DFT results

## ZrSnSb (P4/nmm)
DFT-r2SCAN results
volume per atom: 24.0 Å3/atom

## tetragonal CaCuN (No. 123)
DFT-r2SCAN results
volume per atom: 15.3 Å3/atom

## rhombohedral Cs₂Cu₃SnF₁₂ (No. 166)
r²SCAN+U results
volume per atom: 16.5 Å3/atom

## VCl2F2 (P2/c)
r²SCAN+U+rVV10 results
volume per atom: 19.0 Å3/atom

## orthorhombic Cu₅Au₆Ga (No. 71)
DFT-r2SCAN results
volume per atom: 14.8 Å3/atom

## tetragonal Ti₅Pt₄Ga (No. 123)
DFT-r2SCAN results
volume per atom: 15.4 Å3/atom

## LuYO3 (C2)
DFT-r2SCAN results
volume per atom: 14.4 Å3/atom

## tetragonal Pd₄Cu₄Zn (No. 139)
DFT-r2SCAN results
volume per atom: 13.2 Å3/atom